crystal & symmetry & theory & result \\
\hline
cobalt vanadium oxide CoV$_2$O$_6$ & P2$_1$/c, #14 & r²SCAN+U & avg. spin mag. moment per Co (own + induced) 3 Bohr magnetons \\
FrCuCmS$_3$ & Cmcm, #63 & r²SCAN+rVV10 & E$_f$ -1.43 eV/atom \\
Na2MnSnI6 & R3 & r²SCAN+U+rVV10 & energy above hull (E$_{hull}$) 46 meV atom⁻¹; D$_{calc}$ 4.48 g cm⁻³; heat of formation with spin-orbit effects included -0.937 eV/atom \\
Y$_2$Au$_4$ZnAl$_3$ intermetallic & P-4m2, #115 & r2SCAN meta-GGA & electron occupation of the 4d subshell per yttrium atom 2.1; Y 4d-band center vs. E$_F$ (occupied states) -2.24 eV; electron occupation of the 5d subshell per gold atom 9.6; Au 5d-band center vs. E$_F$ (occupied states) -5.47 eV; electron occupation of the 3d subshell per zinc atom 10; Zn 3d-band center vs. E$_F$ (occupied states) -7.41 eV \\
rubidium potassium bismuth oxide Rb$_3$KBi$_2$O$_5$ & Cm, #8 & r2SCAN meta-GGA & splitting of the top two valence bands 0.12 eV \\
nickel zirconium sulfide NiZr$_3$S$_6$ & R-3, #148 & r2SCAN meta-GGA & calculated VBM–CBM gap 0.00 eV \\
CeCo₁₂B₆ & R3̄m & r2SCAN meta-GGA & shortest Co–B bond length 2.02 Å; shortest Ce–B bond length 3.03 Å \\
Ca2Rh4SbAs3 & P-4m2 & r2SCAN meta-GGA & electron occupation of the 4d subshell per rhodium atom 8.4; Rh 4d-band center vs. E$_F$ (occupied states) -2.87 eV; electron occupation of the 5s subshell per antimony atom 1.6; Sb 5s-band center vs. E$_F$ (occupied states) -10.21 eV; electron occupation of the 5p subshell per antimony atom 3.3; Sb 5p-band center vs. E$_F$ (occupied states) -4.29 eV \\
Nb3W & Fm-3m & r2SCAN meta-GGA & elastic tensor component C$_{11}$ 304 GPa; elastic tensor component C$_{12}$ 160 GPa; elastic tensor component C$_{44}$ 23.0 GPa \\
GaBrCl & C2/m, #12 & r²SCAN+rVV10 & splitting of the top two valence bands 0.16 eV \\
La2BiH2I & P-3m1 & r2SCAN meta-GGA & splitting of the top two valence bands 0.00 eV \\
lanthanum aluminum oxide La$_2$Al$_4$O$_9$ & Pbam, #55 & r2SCAN meta-GGA & CBM effective mass 4.70 m₀ \\